First-principles data

[r²SCAN] As1 Nb6 Sn1 (F4132): r2SCAN logarithmically averaged phonon energy ħω_log = 17.6 meV, r2SCAN London penetration depth λL in the clean limit = 107 nm, coherence length ξ of the defect-free superconductor calculated with the r2SCAN functional = 13 nm, Fermi-surface variation of the superconducting energy gap Δ calculated with r2SCAN = 26 %, λep⟨(ħω)²⟩ with the r²SCAN functional = 356 meV², thermodynamic critical field μ₀H_c(T = 0 K) = 174 mT
[r²SCAN] Al1 Ir1 Nb6 (Pm-3): r2SCAN logarithmically averaged phonon energy ħω_log = 18.5 meV, r2SCAN London penetration depth λL in the clean limit = 80 nm, coherence length ξ of the defect-free superconductor calculated with the r2SCAN functional = 56 nm, Fermi-surface variation of the superconducting energy gap Δ calculated with r2SCAN = 59 %, λep⟨(ħω)²⟩ with the r²SCAN functional = 269 meV², clean-limit depairing current density = 28 MA/cm²
[r²SCAN] Ga1 Tm1 Zn1 (P63mc): r2SCAN logarithmically averaged phonon energy ħω_log = 15.2 meV, λep⟨(ħω)²⟩ with the r²SCAN functional = 30 meV²
[r²SCAN] Be1 Cu2 Sr1 (R-3m): r2SCAN logarithmically averaged phonon energy ħω_log = 17.2 meV, r2SCAN London penetration depth λL in the clean limit = 39 nm, coherence length ξ of the defect-free superconductor calculated with the r2SCAN functional = 1270 nm, λep⟨(ħω)²⟩ with the r²SCAN functional = 301 meV²
[r²SCAN] LaNiGa2 (C2/m): r2SCAN logarithmically averaged phonon energy ħω_log = 10.0 meV, r2SCAN London penetration depth λL in the clean limit = 79 nm, coherence length ξ of the defect-free superconductor calculated with the r2SCAN functional = 55 nm, Fermi-surface variation of the superconducting energy gap Δ calculated with r2SCAN = 79 %, λep⟨(ħω)²⟩ with the r²SCAN functional = 141 meV²
[r²SCAN] TiPt6Sn (Fm-3m): r2SCAN logarithmically averaged phonon energy ħω_log = 8.5 meV, electron–phonon coupling constant times mean square phonon energy = 22 meV²
[r²SCAN] B1 C1 Mo1 Sc1 (Cmcm): r2SCAN logarithmically averaged phonon energy ħω_log = 32.2 meV, λep⟨(ħω)²⟩ with the r²SCAN functional = 505 meV²
[r²SCAN] B1 NbC: r2SCAN logarithmically averaged phonon energy ħω_log = 24.8 meV, r2SCAN London penetration depth λL in the clean limit = 36 nm, coherence length ξ of the defect-free superconductor calculated with the r2SCAN functional = 33 nm, Fermi-surface variation of the superconducting energy gap Δ calculated with r2SCAN = 28 %, λep⟨(ħω)²⟩ with the r²SCAN functional = 1353 meV²